| Compound | Symmetry | System | lab value | Theory | Remark | Result |
|---|---|---|---|---|---|---|
| PbTe (lead(II) telluride) | No. 194 | initial structure: NiAs type | PbTe (Fm-3m): Poisson's ratio 0.26; PbTe (NaCl type, Fm-3m): transverse speed of sound 1600 m/s; PbTe (cubic, Fm-3m): Debye temperature 125 K (single crystal); PbTe (rock-salt, Fm-3m): longitudinal speed of sound 2910 m/s (ultrasonic) | DFT (PBEsol) | - | elastic stiffness c44 38.35 GPa; VRH Poisson's ratio 0.294; aggregate compressional wave velocity VP 2.917 km/s; vt (polycrystal) 1.575 km/s; Debye temperature from elastic wave velocities 161.6 K |
| Sc6AsP4Bi | C2/m | - | - | r2SCAN meta-GGA | - | theoretical band-gap energy 0.00 eV |
| Sc2Y2GaSb5 | No. 166 | - | - | HISS | - | theoretical band-gap energy 0.00 eV |
| LaHf | No. 221 | - | - | PET-MAD-S 1.6 (machine-learned potential) | - | formation energy 0.42 eV/atom |
| Y2CuAgO4 | P-6m2 | - | - | WC | - | harmonic mean of the directional hole effective masses 4.614 m₀ |
| ordered Hf0.5Zr0.5GeO4 | No. 12 | - | - | r2SCAN meta-GGA | - | volumetric mass density 6.816 g/cc; ⟨dNN⟩ 1.935 Å; lattice constant a 9.308 Å; unit-cell parameter b 6.113 Å; lattice parameter c 4.651 Å; β (conventional cell) 91.28 ° |
| SrCaNI | No. 186 | - | - | BEEF-vdW | - | harmonic mean of the directional hole effective masses 5.337 m₀; VRH shear modulus G 25.97 GPa; VRH-averaged elastic modulus E 65.07 GPa; energy difference ΔE with respect to the R-3m phase -1.20 meV per atom; VRH Poisson's ratio 0.253 |
| NpSb (neptunium antimonide) | No. 225 | - | - | DFT (PBEsol) | - | density of states N(E) averaged over approximately EF ± 0.2 eV 4.191 states/eV per atom; mean Fermi speed 0.653 10⁵ m/s; electron spin polarization in an energy window around EF 96.50 %; elastic stiffness c11 197.7 GPa; elastic stiffness c12 5.73 GPa; elastic stiffness c44 0.19 GPa |
| Ac2HfN2S2 | I4/mmm | +3% uniaxial strain along [001] | - | HSE06 hybrid DFT | - | electron effective mass 0.40 m₀ |
| Au3AgIn5 | No. 119 | - | - | r2SCAN meta-GGA | - | lattice constant a 4.636 Å; lattice parameter c 19.37 Å; volumetric mass density 10.15 g/cc; ⟨dNN⟩ 2.802 Å |
| Zr4Fe7Ge6 | No. 229 | - | - | TM | doubtful | density of states N(E) averaged over approximately EF ± 0.4 eV 0.720 states/eV per atom; electron spin polarization in an energy window around EF -29.64 %; largest atomic spin magnetic moment 1.417 Bohr magnetons |
| PtSbS | No. 198 | - | - | r2SCAN meta-GGA | - | formation energy -0.47 eV/atom |